When TiNb (Pm-3m) is calculated with DFT-PBEsol, the density of states within about 0.4 eV of the Fermi energy is 1.746 states/eV per atom and the ΔE relative to the Cmmm configuration is 40.85 meV per atom.

When TaHf2WO8 (Cmm2) is calculated with DFT-r2SCAN, the density of states within about 0.4 eV of the Fermi energy is 0.538 states/eV per atom.

We ran DFT-PBE on CoNiO2 (Fd-3m) (remark: doubtful) and found that its density of states within about 0.4 eV of the Fermi energy is 1.147 states/eV per atom.

When Mo6SnS8 (R-3) (+1.6% uniaxial strain along [0001], other dimensions held) is calculated with GFN1-xTB (tight binding), the density of states within about 0.4 eV of the Fermi energy is 0.602 states/eV per atom, the total energy per atom referenced to zero strain is 2.817 meV per atom and the σ (uniaxial, tension positive) is 2.964 GPa.

When Fe5NiO8 (R-3m) (+1.5% biaxial strain in the (10-10) plane, other dimensions held) is calculated with DFT-PBE (remark: not the ground state; doubtful), the density of states within about 0.4 eV of the Fermi energy is 0.721 states/eV per atom, the electron spin polarization in an energy window around EF is -93.14 %, the maximum local spin moment is 3.510 μB, the total energy per atom referenced to zero strain is 5.432 meV per atom and the avg. in-plane stress (+ = tension) is 6.043 GPa.

We ran DFT-PBE on YCrO4 (I41/a) (-2% biaxial strain in the (001) plane) and found that its density of states within about 0.4 eV of the Fermi energy is 0.345 states/eV per atom, its electron spin polarization in an energy window around EF is 96.75 %, its maximum local spin moment is 0.756 μB, its total energy per atom referenced to zero strain is 8.643 meV per atom and its avg. in-plane stress (+ = tension) is -5.642 GPa.

We ran DFT-r2SCAN on PdPt5GeSi5 (Pm) and found that its density of states within about 0.4 eV of the Fermi energy is 0.173 states/eV per atom.

When Ta2W3MoN6 (Amm2) (+4.5% uniaxial strain along [010]) is calculated with TPSS, the density of states within about 0.4 eV of the Fermi energy is 0.489 states/eV per atom, the total energy per atom referenced to zero strain is 33.24 meV per atom and the σ (uniaxial, tension positive) is 21.84 GPa.

When VSi5C6 (P-4m2) (at 2.5 GPa) is calculated with GFN1-xTB (tight binding), the density of states within about 0.4 eV of the Fermi energy is 0.379 states/eV per atom.

We ran r2SCAN+rVV10 on Mg7MnAs4 (P-42m) and found that its density of states within about 0.4 eV of the Fermi energy is 0.403 states/eV per atom, its electron spin polarization in an energy window around EF is -21.90 % and its maximum local spin moment is 3.825 μB.

When WSiO4 (Pnc2) is calculated with DFT-r2SCAN, the density of states within about 0.4 eV of the Fermi energy is 0.321 states/eV per atom.

When NbWTa2Se8 (P3m1) (at 6 GPa) is calculated with PW91, the density of states within about 0.4 eV of the Fermi energy is 0.524 states/eV per atom.